First-principles data

Within r²SCAN+U, Ni3Sb4O6F6 (I-43m) is found to have a calculated min. direct gap of 3.61 eV and a calculated E_g (with SOC) of 3.50 eV.

A dilute V impurity in alpha-Zr₅Si₄ was studied in r2SCAN (remark: it replaces Zr; with a chemical potential of -0.72 eV for the replaced atom), where its solution energy relative to the elemental solute equals -0.05 eV.

the (1 1 0) MgZnRhO₄ surface (Imma, No. 74) (top layer a half layer of Zn, then MgRhO₄) was studied in r2SCAN, where its mean of the two principal surface stresses (tension positive) equals 0.1 N/m.

the (101̄7) TeSe₂ surface (R3̄m, No. 166) (top layer Se, then Te) was studied in r²SCAN+rVV10, where its mean of the two principal surface stresses (tension positive) equals 0.2 N/m.

Within r²SCAN with HSE06 band edges, Sm_{Ta} in tantalum(V) oxide (Ta₂O₅) (Cm, No. 8) (site 2a at 0.48 0 0.45, in the growth that favours it most) is found to have a defect formation energy E^f for a mid-gap Fermi level of 3.02 eV.

Within r²SCAN with HSE06 band edges, V_{O} in X2 phase yttrium monosilicate (site 8f at 0.09 0.5 0.14) (remark: further charges may be stable) is found to have a zero-phonon line energy E_ZPL for capture of an electron by the defect with charge +1 of 3.28 eV, a lattice reorganization energy λ (e⁻ capture, initial q = +1) of 1.36 eV, an average phonon energy ⟨ħω⟩ for electron trapping at a defect of charge +1 of 66 meV, a lower bound on the electron–phonon coupling strength (Huang–Rhys S) for electron capture at defect charge +1 of 20.6, a configuration-coordinate crossing-point barrier for electron capture by the +1 charge state of 0.68 eV and an E_em (radiative e⁻ capture, initial charge +1) of 1.92 eV.

the (1 0 0) MgWRu₂ surface (Fm3̄m, No. 225) (top layer a half layer of Ru, then MgW) was studied in r2SCAN, where its work function equals 3.80 eV.

Within r2SCAN, a random mixed crystal of LaAl₀.₇₅Cu₀.₂₅O₃ (R3̄c, No. 167) is found to have a heat of formation of -3.26 eV/atom.

A random mixed crystal of Ru₀.₀₆₂Ba₀.₉₃₈O (Fm3̄m, No. 225) was studied in r2SCAN, where its V/N equals 20.8 Å^3/atom.

TaMoS₄ (Cmm2, No. 35) was studied in r²SCAN+rVV10, where its E_exf per unit area equals 22.3 meV/Å², its exfoliation energy equals 69 meV/atom and its exfoliation energy from a more stable stacking equals 24.2 meV/Å².

Y₄AlN₃ (P6₃/mmc, No. 194) was studied in r2SCAN, where its V/N equals 17.5 Å^3/atom.

Liᵢ in yttrium cyanamide (Y₂(CN₂)₃) (C2/m, No. 12) was studied in r²SCAN with HSE06 band edges, where its no. of unpaired electrons for defect charge +1 equals 0.00 and its no. of unpaired electrons for defect charge 0 equals 1.

the (0 0 1) TiIrPtAl surface (I4̄m2, No. 119) (top layer a half layer of TiAl, then IrPt) was studied in r2SCAN, where its E_surf equals 2.58 J/m².

Within r²SCAN with HSE06 band edges, Al on Si's site in NaCaSiO3(OH) (P21) (remark: further charges may be stable) is found to have a photoluminescence linewidth at 300 K for recombination of a conduction-band electron with the defect in charge state 0 of 0.82 eV.

The (0001) surface of UFe3B2 (P6/mmm) (ending in half a plane of Fe over UB2) was studied in r2SCAN, where its mean of the two principal surface stresses (tension positive) equals 2.6 N/m.

A (0 1 0)-oriented surface of strontium metaphosphate (SrP₂O₆) (P2₁/c, No. 14) (top layer O, then PO, O, O and P) was studied in r2SCAN, where its calculated surface band gap equals 4.59 eV.

the (1 0 1̄) Sn₂TeSe₆ surface (C2/m, No. 12) (top layer Se, then a half layer of Se, Te, a half layer of Se and Sn, from the bulk band edges) was studied in HSE06, where its E_vac − E_CBM equals 5.27 eV.

the (1 0 0) Ba₂CaSeO₆ surface (Fm3̄m, No. 225) (top layer O, then 2 Ba, from the bulk band edges) was studied in r2SCAN, where its IP equals 4.19 eV.

Within r²SCAN on a learned potential's paths, hydrogen vacancy (V_{H}) diffusion in CeNiSnH (Pnma, No. 62) (path: the easiest that leads in all three directions) is found to have a migration barrier E_m for 3D percolation of 1.19 eV.

Within r²SCAN with HSE06 band edges, Hᵢ in ZrSi₂O₆ (C2/c, No. 15) (in the growth that favours it most) (remark: further charges may be stable) is found to have a defect formation energy E^f for a mid-gap Fermi level of 1.03 eV.

B on Be's site next to a vacancy of Be in wurtzite BeO (P63mc) was studied in HSE06 (remark: some electrons of B_Be–v_Be(-5) may be the host's own; B_Be–v_Be(-5) may not be converged; B_Be(-4) can rearrange into a lower defect; B_Be(-4) may not be converged), where its association energy (positive = bound) for Fermi energy at the conduction band edge equals -2.84 eV.

Within r²SCAN+rVV10 with HSE06 band edges, Teᵢ in ordered Hg₀.₅Zn₀.₅Te (P4̄m2, No. 115) is found to have a no. of unpaired electrons for defect charge +1 of 1 and a no. of unpaired electrons for defect charge 0 of 0.00.

The (100) surface of CsCl-type RuSi (Pm-3m) (ending in half a plane of Si over Ru) was studied in r2SCAN, where its mean of the two principal surface stresses (tension positive) equals 0.2 N/m.

Within r²SCAN with HSE06 band edges, V_{Mg} in Na₄MgTeO₆ (C2, No. 5) (in the growth that favours it most) is found to have an E_f(q = +3, E_F = E_VBM) of 2.29 eV, an E_f(q = +2, E_F = E_VBM) of 2.42 eV, an E_f(q = -1, E_F = E_VBM) of 5.07 eV and an E_f(q = -2, E_F = E_VBM) of 7.71 eV.

A dilute Te impurity in boron carbide (B₁₃C₂) was studied in r2SCAN (remark: it replaces B), where its E_sol at the solubility limit equals 2.70 eV and its solute misfit volume equals 15.1 Å³ per solute atom.

Within r2SCAN, the (10-10) surface of ScMnGe (P-62m) (ending in Sc over Ge) is found to have a work function of 3.50 eV.

Li_{Sr} in monoclinic double perovskite Sr₂InNbO₆ was studied in r²SCAN with HSE06 band edges, where its photoluminescence linewidth at 300 K for recombination of a conduction-band electron with the defect in charge state 0 equals 0.66 eV.

Within r2SCAN, tetragonal zircon BiVO4 (I41/amd) is found to have a NN V–O separation of 1.71 Å and a NN Bi–O separation of 2.39 Å.

Within r²SCAN with HSE06 band edges, O vacancy in NaNdTiO4 (P4/nmm) (site 2c at 0.25 0.25 0.91, in the growth that favours it most) (remark: The perfect crystal gains by a distortion that a defect or a carrier set off in another calculation, so it is probably unstable at 0 K, and these numbers are for the undistorted form) is found to have a defect formation energy E^f for a mid-gap Fermi level of -1.77 eV.

Within r2SCAN, the (1 0 0) A15 Nb₃Si surface (Pm3̄n, No. 223) (top layer a half layer of Nb, then Nb₂Si) is found to have a work function of 3.72 eV.

Sn_{Sr} in Sr₆SnO₈ (Fm3̄m, No. 225) was studied in HSE06 (remark: further charges may be stable), where its (2+/0) charge transition level above the VBM equals 2.57 eV and its (2+/0) charge transition level below the CBM equals 1.39 eV.

Within r2SCAN, V_{Cu}[0] in KTm₂Cu₃Se₅ (Cmcm, No. 63) (site 8f at 0 0.42 0.53, Cu-rich) is found to have a defect formation enthalpy ΔH_f of 0.05 eV.